Calculated properties

We ran r2SCAN meta-GGA on CsCr2F6 in Imma and found that its D_calc is 4.06 g/cc, its energy above the lowest-energy combination of other phases is 6 meV atom⁻¹ and its cohesive energy E_c is 4.47 eV/atom. We ran r2SCAN meta-GGA on CuGe2O5 in I4/mcm and found that its D_calc is 5.35 g/cc, its energy above the lowest-energy combination of other phases is 178 meV atom⁻¹ and its cohesive energy E_c is 4.61 eV/atom. We ran r2SCAN meta-GGA on Ti4O in Cmce and found that its D_calc is 4.79 g/cc, its cohesive energy E_c is 5.52 eV/atom and its Fermi-level density of states is 0.675 per eV per atom. We ran r2SCAN+U on FeNiFr2O4 in P2_1/m and found that its D_calc is 6.80 g/cc and its energy above the lowest-energy combination of other phases is 41 meV atom⁻¹. When ordered Na1.75Li0.25CdSn0.25Ge0.75S4 in P1 is calculated with r2SCAN+rVV10, the D_calc is 3.09 g/cc, the energy above the lowest-energy combination of other phases is 27 meV atom⁻¹ and the cohesive energy E_c is 3.42 eV/atom. When NbSeF2 in P-1 is calculated with r2SCAN+rVV10, the D_calc is 4.54 g/cc, the energy above the lowest-energy combination of other phases is 34 meV atom⁻¹, the cohesive energy E_c is 5.21 eV/atom and the Fermi-level density of states is 0.17 per eV per atom. When Ti5V2FeC8 in I4/mmm is calculated with r2SCAN meta-GGA, the D_calc is 5.36 g/cc, the energy above the lowest-energy combination of other phases is 141 meV atom⁻¹, the cohesive energy E_c is 6.77 eV/atom and the Fermi-level density of states is 0.28 per eV per atom. We ran r2SCAN+U on RuFeMg2O6 in R3 and found that its D_calc is 4.89 g/cc and its energy above the lowest-energy combination of other phases is 6 meV atom⁻¹.